Simulation summary

## Hf10RuSb5 [I422], 121Sb Mössbauer spectrum
r²SCAN results
mean isomer shift against InSb: 2.55 mm/s

## La8Sb4AsTe3 [R-3m], 121Sb Mössbauer spectrum
r2SCAN+rVV10 results
mean isomer shift against InSb: 1.16 mm/s

## Rb2SrTlSb2 [Pmc21], 121Sb Mössbauer effect
r2SCAN+rVV10 results
mean isomer shift against InSb: 0.14 mm/s

## Ti2FeRhSb2 [R3m], 121Sb Mössbauer effect
r²SCAN results
mean isomer shift against InSb: 2.68 mm/s